DFT results

crystal, symmetry, system, theory, remark, result, experiment
hexagonal Na₆CS, P6̄m2, -, PET-OMat-S (machine-learned potential), -, formation energy 0.13 eV per atom, -
trigonal VAsCl, P3m1, +1% biaxial strain in the (0001) plane, PBE+D3(BJ), -, net magnetic moment 0.06 μB per atom, -
tetragonal Ga₅PAs₄, I4̄, -0.75% biaxial strain in the (001) plane, WC, -, "energy relative to the unstrained cell 0.956 meV/atom; mean in-plane stress, positive in tension -0.902 GPa", -
cubic KTe₂O₆, Fd3̄m, -, r2SCAN, -, density of states within about 0.4 eV of the Fermi level 0.060 states/eV per atom, -
H4NF, P63mc, -, PBEsol, -, mean electron effective mass 0.55 electron masses, -
tin(II) oxide, -, free-standing 2D crystal, PBEsol, -, lattice constant a 3.782 Å; mean distance to the nearest neighbour 2.228 Å; height between the outermost atoms 2.355 Å; shortest distance from O to its first shell of neighbours 2.228 Å; longest distance from O to its first shell of neighbours 2.228 Å, -
cubic AlMn₃C, Pm3̄m, -, WC, -, net magnetic moment 1.16 μB per atom, saturation moment per atom = 0.75 μB (cubic perovskite)
ScAsSe₂Te, -, "free-standing 2D crystal, on the lattice of ScSbSe2Te", PBE, -, calculated smallest direct gap 0.387 eV, -
CrWN2, P-3m1, -, MACE-MPA-0 (machine-learned potential), -, formation energy -0.35 eV per atom, -
ScInN2, R-3m, -, PET-OMAD-S+D3(BJ) (machine-learned potential), -, lowest optical phonon at the zone centre (negative if imaginary) 158.0 cm⁻¹, -
Co2Ru3Al5, Cmmm, -, PET-OMat-S (machine-learned potential), -, volume 12.8 Å³ per atom, -
Sb₂Ge₃O₉, -, "free-standing 2D crystal, +1% uniaxial strain in its plane, at right angles to a shortest lattice vector", LAK, doubtful, mean electron effective mass 6.74 electron masses, -
tetragonal GeBiSbTe₄, I4̄m2, -, r2SCAN, -, formation energy -0.01 eV per atom, -
cubic TaPbO₃, Pm3̄m, at 20 GPa, r2SCAN, -, density of states within about 0.2 eV of the Fermi level 0.389 states/eV per atom, -
InGaO3, C2/m, -, r2SCAN, -, mean electron effective mass 0.21 electron masses, -
LaAs3O8, Cm, -, LDA, -, mean electron effective mass 1.36 electron masses, -